Computed values

Compound  Space group  Case  Functional  Remark  Result  measured
Na16 Rb8 Sb7 Se32 Ta1  I-42m  -  HSEsol  -  calculated Eg^SOC 2.53 eV; D_calc 3.82 g/cc; energy relative to competing phases 3 meV per atom  -
ordered AgGa0.5Al0.5O2  Pc  -  HSE06  -  calculated minimum direct band gap 2.31 eV; D_calc 5.87 g/cc; energy relative to competing phases 46 meV per atom  -
AgTaWO6 (silver tantalum tungsten oxide)  R3  -  G₀W₀@r2SCAN (with r2SCAN's spin-orbit coupling added)  -  minimum vertical band gap from one-shot GW with spin-orbit coupling 3.26 eV; calculated direct QP gap minus fundamental QP gap (G_0W_0, SOC included) 0.13 eV  -
intermetallic LaSn2  Cmmm  -  r²SCAN  -  shear elastic modulus 28 GPa; Young's modulus E 70 GPa  -
(11-24)-oriented chromium arsenide surface  P6_3/mmc  -  r²SCAN  -  surface energy σ 1.3 J/m2  -
Ga2BiP (gallium bismuth phosphide)  I-42d  -  HSE06 with spin-orbit coupling  -  HSE06+SOC band gap 0.26 eV; E_inv (HSE06, negative for inverted bands) 0.26 eV  -
MgTa2N3 (magnesium tantalum nitride)  P6_3/mcm  N self-interstitial (N_i)  a hydrogen-like model (on r2SCAN's band mass)  a hydrogen-like estimate  acceptor charge transition level referenced to the VBM 0.00 eV; trap depth of the deepest defect level, relative to the nearest band edge 0.00 eV  -
O16 Pd1 Si7  C2  -  r2SCAN0  -  E_f -2.6 eV per atom  -
YSb3Te6  P21/m  -  G₀W₀@r2SCAN (with r2SCAN's spin-orbit coupling added)  -  minimum vertical band gap from one-shot GW with spin-orbit coupling 0.77 eV; calculated direct QP gap minus fundamental QP gap (G_0W_0, SOC included) 0.14 eV  -
ordered Ba3La2Zr0.25Ti1.75Nb2O15  P3m1  -  r²SCAN  -  calculated electronic band gap 3.0 eV  -
Ga3 N20 O56 W1  P1  -  r²SCAN  -  E_f -0.4 eV per atom  -
gamma-InSe  R3m  -  r2SCAN+rVV10  -  D_calc 5.47 g/cc; energy relative to competing phases -42 meV per atom; E_coh 3.33 eV per atom  density 5.53 g/cm³ (rhombohedral)
CeNiGa2  Cmmm  -  r²SCAN  -  volume 19 Å³/atom  -
intermetallic CaCu  P2_1/m  -  r²SCAN  -  compression modulus 40 GPa  -
As3 In5 Se3  Pmm2  -  r²SCAN  -  minimum anti-site pair energy 2.91 eV  -
intermetallic Pt5ZnAl2  Cmmm  -  RPBE  on (221)  double-layer capacitance (RPBE) 17.9 μF/cm²; RPBE potential of zero charge U_PZC 0.18 V  -
Ag1 Al1 Ge1 Te4  I-4  -  r²SCAN  -  shear elastic modulus 17 GPa; Young's modulus E 43 GPa  -
Br1 Tb1 Te1  Pmmn  -  rev-vdW-DF2  -  D_calc 5.84 g/cc; energy relative to competing phases 31 meV per atom  -
Zr2AlC MAX phase  P63/mmc  (20-21) surface  r²SCAN  -  surface energy σ 1.8 J/m2  -
La2Cu2Ag  P4/mbm  (210) surface  r²SCAN  perhaps lowered by a distortion  surface energy σ 0.9 J/m2  -
NaGaP  C2/m  -  r2SCAN+rVV10  -  volume 20 Å³/atom  -
YBiTe3 (yttrium bismuth telluride)  R-3m  -  HSE06  -  calculated minimum direct band gap 1.40 eV; calculated Eg^SOC 0.16 eV  -
C2 Na1 Nd1 O6  Pmc2_1  -  r²SCAN  -  shear elastic modulus 37 GPa; Young's modulus E 96 GPa  -
Zn2Sc2O5 (zinc scandium oxide)  R3m  (11-20)-oriented surface  r²SCAN  -  ionization potential (IP) 5.4 eV  -
TiTaCu  P4/nmm  (102) surface  r²SCAN  -  surface energy σ 2.4 J/m2  -
Mo5Ge3 (molybdenum germanide)  I4/mcm  (001)-oriented surface  r²SCAN  -  surface energy σ 1.9 J/m2  -
La3HgO (lanthanum mercury oxide)  Imma  -  r2SCAN+rVV10  -  D_calc 8.26 g/cc; energy relative to competing phases -7 meV per atom; E_coh 4.78 eV per atom; electronic DOS g(EF) 0.52 per eV per atom  -
intermetallic Ir2NbAl  P4/mmm  temperature: 1600  PET-MAD  -  thermal expansion anisotropy (α_max − α_min along the cell axes) from 300 K to 1600 K in MD with a universal potential 3.4 10⁻⁶/K  -
GaV2O6 (gallium vanadium oxide)  Cm  -  r2SCAN+U  -  D_calc 3.97 g/cc; energy relative to competing phases 77 meV per atom  -
(114)-oriented intermetallic Sc12ZrAl3 surface  P4/mmm  -  RPBE  -  non-dissociative N2 adsorption energy with the RPBE functional -3.13 eV  -
NaLa2RuO6 (sodium lanthanum ruthenium oxide)  P2_1/c  -  r²SCAN  -  net magnetic moment μ 0.0 μB per atom  -
(110)-oriented intermetallic Mg4Ag3Tl surface  P4/mmm  -  r²SCAN  -  electron work function 4.0 eV  -